Simulation summary

HSE06 predicts that the lithium silver fluoride LiAgF4 (C2/c) has a computed band gap of 3.40 eV.

r²SCAN predicts that AgAsO2 (C2) has a magnetic moment of 0.00 μB/atom.

HSE06 gives Al2B2CdO7 (R32) a computed least direct gap of 5.42 eV.

r²SCAN predicts that a (104)-oriented surface of copper palladium sulfide CuPdS2 (P4_2/mmc) has a surface energy of 0.67 J/m2.

r2SCAN+rVV10 predicts that Ca[B(OH)4]2·2H2O (P2/c) has a shear modulus of 20 GPa and a Young's modulus of 51 GPa.

r²SCAN gives CSiV2 (P6_3/mmc) a shear modulus of 130 GPa and a Young's modulus of 326 GPa.

r²SCAN predicts that the holmium platinum silicide HoPt5Si (P4/mmm) has a formation energy of -1.03 eV/atom.

r²SCAN gives Ru4ZnSi3 (P4/mmm) a bulk modulus of 264 GPa.

r²SCAN predicts that the copper gallium molybdenum oxide CuGaMo2O8 (C2/c) has a density of 5.92 g/cm³, an energy above competing phases of -3 meV/atom and a cohesive energy of 5.26 eV/atom.

r²SCAN predicts that the titanium niobium nitride TiNb3N4 (Pm-3m) has a formation energy of -1.31 eV/atom.

r²SCAN gives the lanthanum tin oxide La5Sn2O12 (C2/m) a formation energy of -3.04 eV/atom.

r2SCAN+DMFT at 600 K with a fixed double counting, paramagnetic predicts that Mn3CoSi4 (R3) has a paramagnet's gap by DMFT of 0.0 eV, a largest instantaneous local moment along one axis by DMFT of 1.86 μB and a paramagnet's largest lasting local moment along one axis by DMFT of 0.45 μB.